formula, case, theory, remark, result
SiO2 in the amorphous state, "reaction Si-O + H2S → Si-SH + H-O of one molecule with one Si-O bond, post-reaction structure for a 1.61 Å scissile bond chosen as representative, where the attacked silicon had 4 O ligands and the leaving oxygen bound 2 Si at 158° to the bond", r²SCAN+rVV10, a learned potential made the glass, distance from the attacked Si to the leaving O 3.32 Å; distance from the attacked Si to the molecule's S 2.13 Å; distance from the molecule's S to the transferred H 2.27 Å; distance from the leaving O to the transferred H 0.97 Å
amorphous InGaZnO4 (cooled at 3 K/ps), "O atom (bonded to 4 In; 3.82 Å from the defect) at interstitial H (charge +1; as a hydroxyl; nearest metals Ga at 2.3 Å, Ga at 2.6 Å, In at 2.8 Å, In at 3.1 Å and In at 3.1 Å)", r2SCAN, "not checked against measurements; a learned potential made the glass; without the cell's charged background, about 0.2 eV higher per unit of positive charge; with the core hole its sign may differ", initial-state O 1s binding-energy shift (relative to its element's mean in the defect-free film) 0.12 eV; initial-state O 1s binding-energy shift (relative to the same atom without the defect) 0.09 eV
hydroxylated (-111) surface of monoclinic HfO2 with 2.3 terminal OH/nm² and 2.3 bridging OH/nm², "band of the symmetric C-H stretch of CH3 bonded to O (3 modes per cell) at the reacting site after the step O-H* + Hf(OMe)4 → O-Hf(OMe)3* + MeOH, A_cell = 1.3 nm²", r²SCAN+rVV10, not checked against measurements; the product may have lower forms, "infrared intensity (per cell, field normal to the surface) 130 km/mol"
ZnF2(ads) → ZnF(ads) + F(ads) on the Ru(0001) surface, -, rev-vdW-DF2, this method missed its lab check; no saddle was found on the path, energy of the proposed path's top above the adsorbed reactant 0.23 eV; energy of the proposed path's top relative to the gas-phase reactant -1.59 eV
"tin-doped o-Hf0.5Zr0.5O2 (Pbcn), dopant content 6.25% of cation sites", "fully relaxed, single Hf15Zr15Sn2O64 SQS", r2SCAN, not checked against measurements, shortest edge of the pseudocubic cell 4.939 Å; middle edge of the pseudocubic cell 5.225 Å; longest edge of the pseudocubic cell 5.728 Å
Mg-doped Σ13 (510)[001] symmetric tilt grain boundary in fcc Cu, 1 solute atom per 0.98 nm², PBEsol, the same calculation in r2SCAN missed its lab check, segregation energy from a substitutional site in bulk Cu (negative if bound) (most stable site) -1.07 eV
Mo(110) with 7.2 × 10¹⁴ Cl atoms/cm² adsorbed onto its 0.5 ML (2×1) phase of threefold-hollow O, "reaction Cl(g) → Cl(surface), A = 1.12 nm² per surface cell", rev-vdW-DF2//r²SCAN+rVV10, "r2SCAN+rVV10 missed its lab check; a rebuilt layer, which a real surface needn't reach", mean reaction energy (from zero up to this coverage) -3.35 eV
OH-terminated a-WO3 (4.1 OH/nm²) as a model for tungsten native oxide, "reaction Hf(NMe2)4 → HfC8H24N4(H2)* (in which the surface's O-H bond parts, with what it took from the surface in brackets; Hf(NMe2)4 = tetrakis(dimethylamido)hafnium) at a full inhibitor layer of trimethoxy(propyl)silane (bound by Si(nPr)(OMe)3 + H* → SiC5H13O2* + CH4O; 2.0 per nm²), less one molecule per cell,, slab cell with a surface area of 1.46 nm²", optB88-vdW//r²SCAN+rVV10, "not checked against measurements; from a constrained structure, not a true saddle; one patch of a glass that a learned potential made", transition-state energy (relative to the separated reactants) 2.62 eV; activation barrier (from the adsorbed state) 4.03 eV